Q: What does GGA-PBEsol give for the (100) facet of tetragonal InGa2Sn in P4/nmm, #129 (7.4 Å film) (remark: doubtful)?
A: The DOS within ~0.2 eV of EF is 0.343 states/eV per atom.

Q: What does r²SCAN+SOC give for the (110) surface of Au3Ag2 in I4/mmm (8.1 Å film) (remark: doubtful)?
A: The DOS within ~0.2 eV of EF is 0.264 states/eV per atom.

Task: estimate the GGA-PBEsol result for tetragonal LaRuFeP2 in I-4m2, #119.
Answer: DOS within ~0.2 eV of EF 0.631 states/eV per atom, Voigt–Reuss–Hill shear modulus 76.15 GPa, Young's modulus (Voigt–Reuss–Hill average) 190.8 GPa, elastic tensor component C11 291.4 GPa, elastic tensor component C12 110.4 GPa and elastic tensor component C13 92.42 GPa

Task: estimate the PBEsol+SOC result for the (110) surface of Ti5Co3Al2 in P4/mmm (4.0 Å film).
Answer: DOS within ~0.2 eV of EF 0.944 states/eV per atom, highest spin moment of any atom 0.679 μ_B and maximum on-site orbital magnetic moment (absolute value) 0.010 μ_B

Task: estimate the SCAN+rVV10 result for tetragonal V4Mo5 in I4/mmm, #139.
Answer: DOS within ~0.2 eV of EF 0.643 states/eV per atom

Task: estimate the GGA-PBEsol result for the (001) surface of TaRu2 in I41/amd (6.0 Å film).
Answer: DOS within ~0.2 eV of EF 1.028 states/eV per atom

Q: What does TASK give for the (001) facet of cubic BaIr2 in P4_332, #212 (8.4 Å film)?
A: The DOS within ~0.2 eV of EF is 0.585 states/eV per atom.

Q: What does HSE give for the (110) facet of orthorhombic MgAuAg3 in Cmcm, #63 (7.9 Å film)?
A: The DOS within ~0.2 eV of EF is 0.257 states/eV per atom.